ωB97X-D3(BJ) predicts that gaseous Co(CO)(NO)(NMe3)⁺ (doublet, cation of: carbonyl(nitrosyl)(trimethylamine)cobalt) has a net atomic charge of cobalt in the Hirshfeld scheme of 0.30 e, a Hirshfeld fragment charge of CO of 0.18 e, a summed Hirshfeld atomic charges of the NO ligand of 0.09 e, a Hirshfeld partial charge on NMe3 of 0.43 e, a Hirshfeld Nα − Nβ for the Co atom of 1.88 and a Hirshfeld spin population of the CO ligand of -0.01.
ωB97X-D3(BJ) predicts that gaseous Co(CF3)(CO)3⁺ (doublet, cation of: tricarbonyl(trifluoromethyl)cobalt) has a net atomic charge of cobalt in the Hirshfeld scheme of 0.28 e, a Hirshfeld charge of the trifluoromethyl group of -0.02 e, a charge per CO ligand (Hirshfeld) of 0.25 e, a Hirshfeld Nα − Nβ for the Co atom of 1.11, a spin population on CF₃ (Hirshfeld) of -0.10 and a lowest CO ligand spin population (Hirshfeld) of -0.01.